First-principles data

Task: estimate the MACE-MPA-0 (machine-learned potential) result for monoclinic PdAg₃Nb₈ (C2/m).
Answer: polycrystalline transverse sound velocity 2.530 km/s and Θ_D (elastic) 324.1 K

Task: estimate the PBEsol result for LuBr2I (Cmcm).
Answer: polycrystalline transverse sound velocity 1.084 km/s and Θ_D (elastic) 115.0 K

Task: estimate the PBEsol result for rhombohedral VMnF₆ (R3̄).
Answer: polycrystalline transverse sound velocity 2.687 km/s and Θ_D (elastic) 372.6 K

Task: estimate the r²SCAN result for monoclinic ordered Cs₀.₂₅Rb₀.₂₅K₀.₅CdAs (C2/m).
Answer: polycrystalline transverse sound velocity 2.035 km/s and Θ_D (elastic) 211.9 K

Q: What does r²SCAN give for orthorhombic CuAu (Pmmn)?
A: The polycrystalline transverse sound velocity is 1.397 km/s and the Θ_D (elastic) is 192.5 K.

Task: estimate the PET-OMat-S (machine-learned potential) result for monoclinic In₃Hg₃As₂PSe₃ (Cm).
Answer: polycrystalline transverse sound velocity 1.784 km/s and Θ_D (elastic) 191.8 K

Task: estimate the PBEsol result for orthorhombic Rb₂TeS₂ (Cmc2₁).
Answer: polycrystalline transverse sound velocity 1.716 km/s and Θ_D (elastic) 181.0 K

Task: estimate the PBEsol result for orthorhombic PbSi₄C₅ (Imm2).
Answer: polycrystalline transverse sound velocity 5.235 km/s and Θ_D (elastic) 760.3 K

Task: estimate the HSE06 result for tetragonal Ga₂Cr₂YC (P4/mmm).
Answer: polycrystalline transverse sound velocity 3.904 km/s and Θ_D (elastic) 518.9 K

Q: What does PBEsol give for orthorhombic Tl₂BaS₄ (Cccm)?
A: The polycrystalline transverse sound velocity is 1.615 km/s and the Θ_D (elastic) is 176.7 K.

Task: estimate the PBEsol result for monoclinic ZnCdMg₄O₆ (C2/m).
Answer: polycrystalline transverse sound velocity 4.063 km/s and Θ_D (elastic) 624.0 K

Task: estimate the PET-OMat-S (machine-learned potential) result for monoclinic ordered Mg₀.₆Zn₀.₄S₀.₄Se₀.₂Te₀.₄ (Cm).
Answer: polycrystalline transverse sound velocity 2.224 km/s and Θ_D (elastic) 248.8 K

Q: What does r2SCAN+rVV10 give for monoclinic Sn₂TeS₂ (C2/m)?
A: The polycrystalline transverse sound velocity is 1.716 km/s and the Θ_D (elastic) is 192.5 K.

Q: What does PBEsol give for cubic NiIrSrBaO₆ (F4̄3m)?
A: The polycrystalline transverse sound velocity is 3.036 km/s and the Θ_D (elastic) is 438.1 K.

Task: estimate the PBEsol result for monoclinic CuAu₂FrS₂ (C2/m).
Answer: polycrystalline transverse sound velocity 0.986 km/s and Θ_D (elastic) 106.8 K

Q: What does MACE-MPA-0 (machine-learned potential) give for monoclinic VCuLi₂S₃Se (Cm)?
A: The polycrystalline transverse sound velocity is 1.948 km/s and the Θ_D (elastic) is 219.1 K.

Q: What does PBEsol give for orthorhombic Mg₂GeO₄ (Fddd)?
A: The polycrystalline transverse sound velocity is 3.667 km/s and the Θ_D (elastic) is 546.1 K.
Experimentally, Mg2GeO4 (olivine structure, Pnma) has a transverse speed of sound of 4.16 km/s (polycrystal, bulk density 4.038 g/cm3).

Task: estimate the SevenNet-0 (machine-learned potential) result for Ba4Pd4TeSe3 (Imm2).
Answer: polycrystalline transverse sound velocity 1.660 km/s and Θ_D (elastic) 183.7 K

Task: estimate the PET-OMAD-S (machine-learned potential) result for Sc4PbGe3 (Cm).
Answer: polycrystalline transverse sound velocity 2.759 km/s and Θ_D (elastic) 336.1 K

Task: estimate the PET-OMAD-S (machine-learned potential) result for SrCa3Se4 (Pm-3m).
Answer: polycrystalline transverse sound velocity 2.752 km/s and Θ_D (elastic) 305.0 K

Q: What does PBEsol give for monoclinic BaHBrCl (Pm)?
A: The polycrystalline transverse sound velocity is 1.571 km/s and the Θ_D (elastic) is 177.9 K.

Q: What does PBEsol give for Sc2C3N6 (C2/m)?
A: The polycrystalline transverse sound velocity is 4.419 km/s and the Θ_D (elastic) is 666.6 K.

Q: What does PBEsol give for orthorhombic AlCsSeS (Ama2)?
A: The polycrystalline transverse sound velocity is 1.437 km/s and the Θ_D (elastic) is 146.1 K.

Task: estimate the SevenNet-0 (machine-learned potential) result for Ir6Pb5Ge (R32).
Answer: polycrystalline transverse sound velocity 1.169 km/s and Θ_D (elastic) 143.4 K

Task: estimate the r²SCAN result for monoclinic ZnHgCdBeS₄ (Pm).
Answer: polycrystalline transverse sound velocity 2.289 km/s and Θ_D (elastic) 277.6 K

Q: What does MACE-MPA-0 (machine-learned potential) give for orthorhombic ordered Ta₀.₅Nb₀.₅Cr₂C₂N (Imm2)?
A: The polycrystalline transverse sound velocity is 3.938 km/s and the Θ_D (elastic) is 623.9 K.

Task: estimate the PBEsol result for orthorhombic GaIn₂BSb₄ (Pmm2).
Answer: polycrystalline transverse sound velocity 2.143 km/s and Θ_D (elastic) 233.3 K

Task: estimate the PET-OMat-S (machine-learned potential) result for rhombohedral Sn₆Au₅Ni (R3̄).
Answer: polycrystalline transverse sound velocity 1.234 km/s and Θ_D (elastic) 147.0 K

Q: What does r²SCAN give for orthorhombic ordered SrSe₀.₂₅Te₀.₇₅ (Cmmm)?
A: The polycrystalline transverse sound velocity is 2.263 km/s and the Θ_D (elastic) is 226.0 K.

Q: What does PBEsol give for Ca2SnGeS4 (P2/m)?
A: The polycrystalline transverse sound velocity is 3.170 km/s and the Θ_D (elastic) is 372.2 K.

Task: estimate the HISS result for orthorhombic Na₂GeCl₄ (Cmmm).
Answer: polycrystalline transverse sound velocity 2.083 km/s and Θ_D (elastic) 233.1 K

Task: estimate the PBEsol result for triclinic ordered CaGaAlSe₁.₅S₂.₅ (P1).
Answer: polycrystalline transverse sound velocity 2.168 km/s and Θ_D (elastic) 253.5 K